Computed values

1. Cs$_3$NaMoWO$_8$ (P3m1): AM05 formation energy per atom -2.30 eV/atom
2. LaAgCdAs$_2$ (P3m1): vdW-DF-cx (remark: doubtful: it includes the strain energy of another functional's geometry) formation energy per atom -0.67 eV/atom
3. Na$_2$CdGeS$_4$ (I$\bar{4}$): SCAN+rVV10 formation energy per atom -0.95 eV/atom
4. LaNiZn$_4$ (P$\bar{6}$m2): r²SCAN formation energy per atom -0.34 eV/atom
5. HgPb$_3$S$_2$Se$_2$ (Pmm2): r²SCAN formation energy per atom -0.50 eV/atom
6. PtNi$_3$Si$_2$ (P4mm): MS2 formation energy per atom -0.48 eV/atom
7. ZrInSe (P4/nmm): PET-OMat-S (machine-learned potential) formation energy per atom -0.74 eV/atom
8. Ca2MgTe2S (Immm): BEEF-vdW formation energy per atom -1.53 eV/atom
9. Cd2La2CuAgP4 (Cm): MACE-MPA-0 (machine-learned potential) formation energy per atom -0.72 eV/atom
10. lithium hexafluorosilicate (P$\bar{3}$1m): PET-MAD-S 1.6 (machine-learned potential) formation energy per atom -3.37 eV/atom [experiment: Li2SiF6 (P321): formation enthalpy -704.4 kcal/mol (298 K)]
11. TiHf$_2$B$_6$ (P6/mmm): r2SCAN+D3(BJ)-ATM formation energy per atom -1.09 eV/atom
12. KTaN$_2$ (I$\bar{4}$2d): MS-B86bl formation energy per atom -0.80 eV/atom
13. Ca$_3$Al$_2$Se$_6$ (R3): r2SCAN+rVV10 formation energy per atom -1.55 eV/atom
14. Zr$_4$InO$_2$Se (P$\bar{6}$m2): HSE (remark: doubtful: it includes the strain energy of another functional's geometry) formation energy per atom -1.56 eV/atom
15. lutetium oxybromide (P4/nmm): r²SCAN formation energy per atom -3.22 eV/atom
16. Y$_2$CoAl$_3$ (Cm): HSE formation energy per atom -0.37 eV/atom
17. Pd$_2$AgSn (P4/mmm): r²SCAN formation energy per atom -0.30 eV/atom
18. Ta$_2$NbV$_2$ (Amm2): GGA-PBEsol formation energy per atom 0.04 eV/atom
19. Ca$_3$Sn$_2$PbTe$_6$ (C2/m): optB86b-vdW (remark: doubtful: it includes the strain energy of another functional's geometry) formation energy per atom -1.02 eV/atom
20. ordered Hf<sub>0.5</sub>Ti<sub>0.5</sub>CoW (Imm2, No. 44): PET-OMat-S (machine-learned potential) formation energy per atom -0.13 eV/atom
21. Ca$_2$PtGaO$_6$ (R$\bar{3}$): r2SCAN+D3(BJ)-ATM formation energy per atom -2.06 eV/atom
22. Ti2AlC (R3m): r²SCAN formation energy per atom -0.80 eV/atom
23. MgNbCo$_2$ (P4/mmm): GGA-PBEsol formation energy per atom -0.06 eV/atom
24. TiHfSi$_2$ (Pmc2$_1$): TPSS formation energy per atom -0.82 eV/atom